At the PBEsol ΔSCF on r²SCAN+rVV10 geometries level, a C atom (in C6MoO5; bonded to Mo, and to 3 Al of the surface) of reacted Mo(CO)6 (split into C6MoO5 (on Al) and O (on Al)) on bare Al(111) (coverage 0.91 per nm²) (remark: not checked against measurements; other products may be lower) shows a C 1s core-level shift (work function of the adsorbate-free surface added) with respect to C bound to O and Mo in gaseous molybdenum hexacarbonyl of -7.46 eV. At the r²SCAN ΔSCF on r²SCAN+rVV10 geometries level, a C atom (bonded to H, O and 2 C) of intact adsorbed InMe2(OiPr) on α-cristobalite SiO2(101) surface with 4.9 single silanol groups per nm² (coverage 0.61 × 10¹⁴ cm⁻²) (remark: not checked against measurements; at best metastable, as a reacted form is lower) shows a core-level C 1s binding-energy shift (relative to C bonded to H, O and 2 C in gaseous InMe2(OiPr)) of 0.48 eV, an initial-state part of the C 1s shift (relative to C bonded to H, O and 2 C in gaseous InMe2(OiPr)) of 1.05 eV and a final-state (screening) part of the C 1s shift (relative to C bonded to H, O and 2 C in gaseous InMe2(OiPr)) of -0.57 eV. At the PBEsol ΔSCF on r²SCAN+rVV10 geometries level, a C atom (in C8H18N2W; bonded to N and 3 C; one of 2 alike) of the adsorbed product of the step O-H* + O-W(NtBu)2(NMe2)* → (O)2W(NtBu)2* + HNMe2 (earlier: W(NtBu)2(NMe2)2 binds at O-H and loses NMe2 as HNMe2) on OH-terminated amorphous InGaZnO4 (6.9 OH nm⁻²) (coverage 0.86 × 10¹⁴ cm⁻²) (remark: not checked against measurements; one small patch, and a learned potential made the glass; the surface is metastable, as it has a lower form; the product may have lower forms) shows a core-level C 1s binding-energy shift (relative to C bonded to N and 3 C in gaseous W(NtBu)2(NMe2)2) of -0.27 eV. At the r²SCAN ΔSCF on r²SCAN+rVV10 geometries level, a C atom (bonded to 2 H, C and Al; one of 2 alike) of intact adsorbed AlEt3 on pristine β-Si3N4(0001) (coverage 0.67 × 10¹⁴ cm⁻²) (remark: not checked against measurements; the surface is metastable, as it has a lower form; at best metastable, as a reacted form is lower) shows a C 1s binding energy minus that of C with bonds to 2 H, C and Al in triethylaluminium vapour of 0.14 eV, a ΔEIS(C 1s) relative to C bonded to 2 H, C and Al in gaseous AlEt3 of 1.29 eV and a final-state effect on the C 1s core-level binding-energy shift relative to C bonded to 2 H, C and Al in gas-phase Al(C2H5)3 of -1.15 eV. According to HSE06 ΔSCF, a C atom (bonded to 1 O at 1.46 Å and 3 Si at 1.82 to 1.93 Å; 2.6 Å from the defect's centre; 0.8 Å into the 4H-SiC from the interface) at N on C's site with added H (charge +2; 0.5 Å into the 4H-SiC from the interface) in a stack of SiO2 film on (11-20)-oriented 4H-SiC (remark: atoms' shifts narrowly missed their lab check; one small model of the interface) has a shift in the carbon 1s core-electron binding energy from its mean inside the pristine 4H-SiC of 2.80 eV. At the HSE06 ΔSCF on r²SCAN+rVV10 geometries level, a C atom (in C2H6N; bonded to 3 H and N; one of 2 alike) of reacted SiH(NMe2)3 (split into C4H13N2Si (on Ga and N) and C2H6N (on Ga)) on bare GaN(10-10) (coverage 1.01 per nm²) (remark: not checked against measurements; other products may be lower) shows a C 1s core-electron binding energy shift (ΔCEBE) from C attached to 3 H and one N in gaseous (Me2N)3SiH of -1.03 eV. According to RPBE ΔSCF on r²SCAN+rVV10 geometries, a C atom (bonded to H, 2 C and Ru; C-C 1.44 to 1.48 Å, C-Ru 2.14 Å; one of 2 alike) of intact adsorbed Ru(EtCp)2 on clean Pd(111) surface (coverage 0.95 × 10¹⁴ cm⁻²) (remark: not checked against measurements; partly dissociated, with a bond stretched by over 18%) has a core-level C 1s binding-energy shift (relative to C bonded to H, 2 C and Ru in gaseous Ru(EtCp)2, a mean over 2 such atoms, after adding the adsorbate-free surface's work function) of -0.72 eV. According to RPBE ΔSCF on r²SCAN+rVV10 geometries, a C atom (in C6H5S; bonded to H and 2 C, and to Ru of the surface; C-C 1.44 Å, C-surface Ru 2.18 Å; one of 2 alike) of reacted PhSH (split into C6H5S (on Ru) and H (on Ru)) on clean Ru(0001) surface (coverage 0.99 × 10¹⁴ cm⁻²) (remark: not checked against measurements; other products may be lower) has a core-level C 1s binding-energy shift (relative to C bonded to H and 2 C in gaseous PhSH, C-C 1.39 Å, the higher in binding energy of 2 such, after adding the adsorbate-free surface's work function) of -1.18 eV. At the HSE06 ΔSCF on r²SCAN+rVV10 geometries level, a C atom (bonded to 3 F and C; one of 2 alike) of intact adsorbed hexafluoroacetylacetone (enol) on clean m-ZrO2(-111) (coverage 0.75 × 10¹⁴ cm⁻²) (remark: not checked against measurements; at best metastable, as a reacted form is lower) shows a core-level C 1s binding-energy shift relative to C bonded to 3 F and C in gaseous Hhfac, a mean over 2 such atoms of -1.66 eV. At the r²SCAN ΔSCF on r²SCAN+rVV10 geometries level, a C atom (bonded to 3 H and C; one of 4 alike) of intact adsorbed Si(OEt)4 on clean MgO(100) (coverage 0.71 × 10¹⁴ cm⁻²) (remark: not checked against measurements) shows a core-level C 1s binding-energy shift relative to C bonded to 3 H and C in gaseous Si(OEt)4 of -0.77 eV, an initial-state part of the C 1s shift (relative to C bonded to 3 H and C in gaseous Si(OEt)4) of 0.11 eV and a final-state (screening) part of the C 1s shift (relative to C bonded to 3 H and C in gaseous Si(OEt)4) of -0.88 eV. According to PBEsol ΔSCF on r²SCAN+rVV10 geometries, a C atom (bonded to O and 2 Co) of intact adsorbed dicobalt hexacarbonyl tert-butylacetylene on bare Ge(100), with buckled dimers (p(2×2)) (coverage 0.78 per nm²) (remark: not checked against measurements; partly dissociated, with a bond stretched by over 18%; less sure, as electrons probably drifted into a level that the hole pulls down) has a core-level C 1s binding-energy shift (relative to C bonded to O and Co in gaseous CCTBA, a mean over 6 such atoms) of -1.86 eV. According to PBEsol ΔSCF on r²SCAN+rVV10 geometries, a C atom (in C4H10AlO; bonded to 3 H and C; one of 2 alike) of reacted AlMe2(OiPr) (split into C4H10AlO (on Hf and O) and CH3 (on Hf)) on clean m-HfO2(001) (coverage 0.95 × 10¹⁴ cm⁻²) (remark: not checked against measurements; the surface is metastable, as it has a lower form; other products may be lower) has a C 1s core-level shift with respect to C bound to 3 H and one C in gas-phase dimethylaluminum isopropoxide (DMAI) of -0.03 eV. According to RPBE ΔSCF on r²SCAN+rVV10 geometries, a C atom (bonded to 3 H and N; one of 6 alike) of intact adsorbed ZrCp(NMe2)3 on O-covered Mo(110) (0.50 ML, threefold sites, 2×1) (coverage 0.89 × 10¹⁴ cm⁻²) (remark: not checked against measurements; at best metastable, as a reacted form is lower) has a C 1s BE shift (adsorbate-free surface WF added, ref. C bonded to 3 H and N in ZrCp(NMe2)3 gas) of -0.61 eV. According to r²SCAN ΔSCF on r²SCAN+rVV10 geometries, a C atom (in C2H6N; bonded to 3 H and N; C-N 1.40 Å) of reacted SiH(NMe2)3 (split into C4H12N2Si (on Ga and O), H (on Ga) and C2H6N (on Ga)) on pristine β-Ga2O3(010) (coverage 0.73 × 10¹⁴ cm⁻²) (remark: not checked against measurements; the surface is metastable, as it has a lower form; other products may be lower) has a C 1s core-electron binding energy shift (ΔCEBE) from C attached to 3 H and one N in gaseous (Me2N)3SiH of 0.16 eV, a C 1s BE shift (initial-state only, vs. C bound to 3 H and N in (Me2N)3SiH gas) of 1.71 eV and a relaxation contribution to the C 1s BE shift relative to C bonded to 3 H and N in the free SiH(NMe2)3 molecule of -1.55 eV. At the PBEsol ΔSCF on r²SCAN+rVV10 geometries level, a C atom (bonded to H and 2 C, and to 2 Ta of the surface; C-C 1.50 Å, C-surface Ta 2.37 to 2.45 Å) of intact adsorbed pyridine on clean Ta(110) surface (coverage 0.81 × 10¹⁴ cm⁻²) (remark: not checked against measurements) shows a core-level C 1s binding-energy shift (relative to C bonded to H and 2 C in gaseous pyridine, 1.39 and 1.39 Å from its heavy neighbours, after adding the adsorbate-free surface's work function) of -1.59 eV. According to HSE06 ΔSCF on r²SCAN+rVV10 geometries, a C atom (in C13H17HfO; bonded to 3 H and O) of reacted Hf(MeCp)2Me(OMe) (split into C13H17ClHfO (with Cl from the slab, with no bond to the surface) and CH3 (on Si)) on Si(100)-(2×1), with one Cl on each dimer atom (coverage 0.42 per nm²) (remark: not checked against measurements; other products may be lower) has a core-level C 1s binding-energy shift (relative to C bonded to 3 H and O in gaseous Hf(MeCp)2Me(OMe)) of -0.47 eV. According to RPBE ΔSCF on r²SCAN+rVV10 geometries, a C atom (bonded to 3 H and N) of intact adsorbed HNEtMe on clean Rh(111) surface (coverage 1.01 × 10¹⁴ cm⁻²) (remark: not checked against measurements) has a core-level C 1s binding-energy shift (relative to C bonded to 3 H and N in gaseous HNEtMe, after adding the adsorbate-free surface's work function) of -0.76 eV. At the r²SCAN ΔSCF on r²SCAN+rVV10 geometries level, a C atom (in CH3O; bonded to 3 H and O) of reacted MeOH (split into CH3O (on Si) and H (on C)) on bare 4H-SiC(11-20) (coverage 0.93 per nm²) (remark: not checked against measurements; other products may be lower) shows a BE(C 1s) − BE(1s of C bonded to 3 H and O in gaseous MeOH) of -1.42 eV, an initial-state part of the C 1s shift (relative to C bonded to 3 H and O in gaseous MeOH) of 0.47 eV and a final-state (screening) part of the C 1s shift (relative to C bonded to 3 H and O in gaseous MeOH) of -1.89 eV. At the r²SCAN ΔSCF on r²SCAN+rVV10 geometries level, a C atom (in C5HF6O2; bonded to O and 2 C; one of 2 alike) of reacted hexafluoroacetylacetone (enol) (split into C5HF6O2 (on Zn) and H (on O)) on hydroxylated ZnO(10-10) surface of wurtzite with 3.0 terminal OH, 3.0 bridging OH and 3.0 H2O molecules per nm² (coverage 0.75 × 10¹⁴ cm⁻²) (remark: not checked against measurements; other products may be lower; less sure, as electrons probably drifted into a level that the hole pulls down) shows a core-level C 1s binding-energy shift (relative to C bonded to O and 2 C in gaseous Hhfac, a mean over 2 such atoms) of -2.20 eV and a final-state (screening) part of the C 1s shift (relative to C bonded to O and 2 C in gaseous Hhfac, a mean over 2 such atoms) of -1.39 eV. At the RPBE ΔSCF on r²SCAN+rVV10 geometries level, a C atom (bonded to 3 C) of intact adsorbed (1,5-cyclooctadiene)(ethylcyclopentadienyl)iridium on clean Ir(111) surface (coverage 0.63 × 10¹⁴ cm⁻²) (remark: not checked against measurements; partly dissociated, with a bond stretched by over 18%; a charge-transfer final state, so the main line may lie higher) shows a core-level C 1s binding-energy shift (relative to C bonded to 3 C and Ir in gaseous Ir(EtCp)(cod), after adding the adsorbate-free surface's work function) of -1.43 eV. According to PBEsol ΔSCF on r²SCAN+rVV10 geometries, a C atom (in C6H18N3Ti; bonded to 3 H and N; one of 6 alike) of the adsorbed product of the step Si-H* + Ti(NMe2)4 → Si-Ti(NMe2)3* + HNMe2 on Si0.5Ge0.5(100)-(2×1) with the dangling bond of every dimer atom saturated by one H (coverage 0.82 × 10¹⁴ cm⁻²) (remark: not checked against measurements; one random arrangement of the alloy; the product may have lower forms) has a C 1s core-level shift vs. C bonded to 3 H and N in gas-phase Ti(NMe2)4, averaged over 8 such atoms of -0.59 eV. At the HSE06 ΔSCF on r²SCAN geometries level, C on P's site next to Sn on In's site in zinc-blende InP (F-43m) (charge 0, atom: C with 1 Sn at 2.18 Å and 3 In at 2.27 Å, part of the defect) (remark: such values missed their lab check; one k-point can split like atoms by about 0.3 eV) shows a C 1s binding energy minus that of carbon substituting for phosphorus in charge state -1 of 0.66 eV. According to HSE06 ΔSCF on r²SCAN+rVV10 geometries, a C atom (bonded to 2 H, O and C) of intact adsorbed EtOH on hydroxylated α-Al2O3(0001), with 5.1 terminal OH and 5.1 bridging OH per nm² (coverage 0.73 per nm²) (remark: not checked against measurements; a bond of the surface opens) has a C 1s core-level shift (CLS) vs. gas-phase EtOH C bonded to 2 H, O and C of 1.05 eV. According to r²SCAN ΔSCF on r²SCAN+rVV10 geometries, a C atom (in a molecule with no bond to the surface; bonded to 3 H and N; C-N 1.44 Å; one of 8 alike) of intact adsorbed Ta(NMe2)5 on bare NiAl(110) (coverage 1.08 per nm²) (remark: not checked against measurements) has a C 1s XPS chemical shift vs. C bonded to 3 H and N in gas-phase Ta[N(CH3)2]5 (adsorbate-free surface work function added) of -1.10 eV, an initial-state part of the C 1s shift (relative to C bonded to 3 H and N in gaseous Ta(NMe2)5, after adding the adsorbate-free surface's work function) of 0.50 eV and a final-state (screening) part of the C 1s shift (relative to C bonded to 3 H and N in gaseous Ta(NMe2)5, after adding the adsorbate-free surface's work function) of -1.60 eV. At the r²SCAN ΔSCF on r²SCAN+rVV10 geometries level, a C atom (in C2H5S; bonded to 2 H, C and S) of reacted EtSH (split into C2H5S (on La) and H (on O)) on clean (0001) surface of hexagonal La2O3 (coverage 0.83 × 10¹⁴ cm⁻²) (remark: not checked against measurements; other products may be lower; a little less sure, as it converged slowly) shows a C 1s chemical shift relative to C bonded to 2 H, C and S in gas-phase ethyl mercaptan of -2.04 eV and a final-state (screening) part of the C 1s shift (relative to C bonded to 2 H, C and S in gaseous EtSH) of -1.44 eV. At the PBEsol ΔSCF on r²SCAN geometries level, a defect pair of Sn on a lattice site and a C interstitial in C (Fd-3m) (charge -2, atom: C with 3 C at 1.32 to 1.38 Å and 1 Sn at 2.46 Å, part of the defect) (remark: such values missed their lab check; one k-point can split like atoms by about 0.3 eV) shows a ΔBE(C 1s) vs. defect-free bulk of -7.01 eV. According to r²SCAN ΔSCF on r²SCAN+rVV10 geometries, a C atom (bonded to O and Ni, and to Si of the surface) of intact adsorbed Ni(CO)4 on bare (010) surface of NiSi (space group Pnma, b < a and b < c) (coverage 0.89 × 10¹⁴ cm⁻²) (remark: not checked against measurements; the thin slab distorts; the surface is metastable, as it has a lower form; partly dissociated, with a bond stretched by over 18%; at best metastable, as a reacted form is lower) has a C 1s BE shift (adsorbate-free surface WF added, ref. C bound to O and Ni in Ni(CO)4 gas) of -3.69 eV, an initial-state part of the C 1s shift (relative to C bonded to O and Ni in gaseous Ni(CO)4, after adding the adsorbate-free surface's work function) of 0.21 eV and a final-state (screening) part of the C 1s shift (relative to C bonded to O and Ni in gaseous Ni(CO)4, after adding the adsorbate-free surface's work function) of -3.90 eV. At the HSE06 ΔSCF on r²SCAN+rVV10 geometries level, a C atom (in CH3Al; bonded to 3 H and Al) of the adsorbed product of the step O-H* + O-AlMe2* → (O)2AlMe* + CH4 (earlier: AlMe3 monomer binds at O-H and loses Me as CH4) on OH-terminated amorphous Ta2O5 (4.7 OH nm⁻²) (coverage 0.79 × 10¹⁴ cm⁻²) (remark: not checked against measurements; one small patch, and a learned potential made the glass; the surface is metastable, as it has a lower form; the product may have lower forms) shows a chemical shift of the carbon 1s binding energy relative to carbon bound to 3 H and Al in vapour-phase trimethylaluminium of -1.22 eV. According to HSE06 ΔSCF on r²SCAN+rVV10 geometries, a C atom (in C2F3O2; bonded to 3 F and C) of the adsorbed product of the step OH* + CF3COOH → O2CCF3* + H2O on hydroxylated bixbyite Y2O3(111), with 3.1 bridging OH per nm² (coverage 0.52 per nm²) (remark: not checked against measurements; the product may have lower forms; less sure, as electrons probably drifted into a level that the hole pulls down) has a C 1s core-electron binding energy shift (ΔCEBE) relative to C bound to 3 F and C in an isolated CF3COOH molecule of -1.92 eV. At the HSE06 ΔSCF on r²SCAN+rVV10 geometries level, a C atom (bonded to H, 2 C and Co; one of 5 alike) of intact adsorbed CoCp(CO)2 on clean anatase TiO2(101) (coverage 0.86 × 10¹⁴ cm⁻²) (remark: not checked against measurements) shows a core-level C 1s binding-energy shift (relative to C bonded to H, 2 C and Co in gaseous CoCp(CO)2) of -0.40 eV.